| Crystal | System | Theory | Remark | Mean length of the bonds involved in the stretch [Å] |
|---|---|---|---|---|
| β-Si$_3$N$_4$(0001) (NH$_2$: 6.0 nm⁻², NH: 6.0 nm⁻²) | band of the Si-N stretch of NH2 bonded to Si (2 modes per cell) at the reacting site after the step N-H* + Si(nPr)(OMe)3 → N-Si(nPr)(OMe)2* + MeOH, 1.5 nm² cell | rev-vdW-DF2 | the product may have lower forms | 1.738 |
| amorphous InGaZnO4 with 6.9 OH per nm² | band of the Hf-O stretch of OH bonded to Ga and Hf (one mode per cell) at the reacting site after the step O-HfCl3* + H2O → O-HfCl2(OH)* + HCl (earlier: HfCl4 binds at O-H and loses Cl as HCl), 1.2 nm² cell | rev-vdW-DF2 | one small patch, and a learned potential made the glass; other bonds also changed, which the equation doesn't show; the product may have lower forms | 2.113 |
| Ru(0001), with a quarter layer of O in hcp hollows (2×2) | band of the C-H stretch of CH3 bonded to Al and Ru (the higher in wavenumber of 2 such; one mode per cell) at the reacting site after the step AlMe3 → AlMe2* + Me*, 1.0 nm² cell | PBEsol | the product may have lower forms | 1.108 |
| (101) surface of α-cristobalite SiO$_2$ with 4.9 Q³ silanols/nm² | band of the symmetric C-H stretch of CH3 bonded to N (4 modes per cell) at the reacting site after the step O-Mo(NMe2)3* → O-MoH(NMe2)2* + MeN=CH2 (earlier: Mo(NMe2)4 binds at O-H and loses NMe2 as HNMe2), 1.6 nm² cell | PBEsol | the product may have lower forms | 1.108 |
| Si(100)-(2×1) surface made up of H–Si–Si–OH dimers with all OH groups on one side of the row | band of the Si-O stretch of OH bonded to Si (3 modes per cell) at the reacting site before the step O-H* + HfCl4 → O-HfCl3* + HCl, 1.2 nm² cell | PBEsol | - | 1.677 |
| hydroxylated ($\bar{1}$11) surface of monoclinic HfO$_2$ with 2.3 terminal OH/nm² and 2.3 bridging OH/nm² | band of the antisymmetric Hf-O stretch of O bonded to three Hf and Ru (mixed with the Hf-O stretch of O bonded to two Hf and Ru; the lower in wavenumber of 2 such; 2 modes per cell) at the reacting site after the step O-H* + RuCp2 → O-Ru(C5H5)* + CpH, 1.3 nm² cell | PBEsol | the product may have lower forms | 2.203 |
| clean Mo(110) | band of the C-H stretch of CH3 bonded to three Mo (one mode per cell) at the reacting site after the step GaMe3 → GaMe2* + Me*, 1.1 nm² cell | PBEsol | the product may have lower forms | 1.134 |